DFT results

[r2SCAN] Cu2ZrTe3 (space group Imm2), at 2 GPa: lattice constant a = 4.299 Å, lattice constant b = 12.69 Å, lattice constant c = 6.110 Å, density = 5.989 g/cm³, mean distance to the nearest neighbour = 2.583 Å, mean distance from the Zr site to its 4 nearest neighbours = 2.760 Å